Computed values

Formula	Case	Functional	Remark	Activation barrier from the separately adsorbed reactants [eV]
the reaction NH3* + O* → NH2* + OH* on Al-terminated RuAl(100)	-	optB88-vdW//rev-vdW-DF2	the same calculation in rev-vdW-DF2 missed its lab check; a lower minimum lies just before the saddle; the top lies below the separated reactants or products	-0.20
surface reaction AlCl(ads) + H(ads) → Al(ads) + HCl(ads) on Al-terminated Al₃Ta(110)	-	r2SCAN+rVV10//rev-vdW-DF2	the same calculation in rev-vdW-DF2 missed its lab check; probably too high; only an estimate, as no saddle converged	1.18
surface reaction H₂* + F* → HF* + H* on the Si-terminated TaSi₂(101̄2) surface	-	r2SCAN+rVV10//rev-vdW-DF2	the same calculation in rev-vdW-DF2 missed its lab check; DFT didn't follow the whole path	1.06
the reaction MoO2Cl2* + AlH2* → AlH2Cl* + MoO2Cl* on Mo(110)	-	optB88-vdW//rev-vdW-DF2	the same calculation in rev-vdW-DF2 missed its lab check; close to its periodic image, so may depend on the cell's size; only an estimate, as no saddle converged	0.52
Ni(TMEDA)Cl₂* conversion to Ni(TMEDA)Cl* by reaction with AlI₂* (by-product AlClI₂*) on the Al/Ni-terminated NiAl(110) slab	tmeda: tetramethylethylenediamine	rev-vdW-DF2	this method missed its lab check; further bonds break past the saddle	0.02
reaction Cu(hfac)(cod)* + O* → Cu(CF3C(O)CC(CF3)O)(cod)* + OH* on Cu(111)	cod: 1,5-cyclooctadiene, hfac: hexafluoroacetylacetonate	rev-vdW-DF2	this method missed its lab check; the barrier may be too low, as DFT didn't follow the whole path	0.46
the reaction RhCp(CO)2* + H* → Rh(CO)2* + CpH* on Rh(111) precovered with 5.1 H per nm²	1.57 nm² cell	optB88-vdW//rev-vdW-DF2	the same calculation in rev-vdW-DF2 missed its lab check on clean surfaces' barriers; only an estimate, as no saddle converged	1.88
reaction NH* + O* → OH* + N* on Si-terminated C54-TiSi2(111)	-	rev-vdW-DF2	this method missed its lab check	0.53
the reaction H2O* + F* → HF* + OH* on Ru(0001)	-	rev-vdW-DF2	this method missed its lab check; a lower minimum lies just before the saddle	0.28
the reaction Ti(CH3)2Cl2* + H* → Ti(CH3)Cl2* + CH4* on Al-terminated γ-TiAl(110)	-	optB88-vdW//rev-vdW-DF2	the same calculation in rev-vdW-DF2 missed its lab check	1.50
reaction Ru(OH)* + H* → Ru* + H2O* on Ru/Si-terminated CsCl-type RuSi(110)	-	rev-vdW-DF2	this method missed its lab check; the saddle is only one stage's, and another may be higher; DFT didn't follow the whole path	1.00
NbBr₂* + H* -> NbBr* + HBr* step on the Si-terminated NbSi₂(101̄2) slab	-	optB88-vdW//rev-vdW-DF2	the same calculation in rev-vdW-DF2 missed its lab check; the surface itself rearranges	1.83